With RPA@r2SCAN, we obtain for trigonal Pd2PtIn3 in P-3m1 a mixing enthalpy with respect to Pm-3m PdIn and Pm-3m PtIn of -7.249 meV atom⁻¹.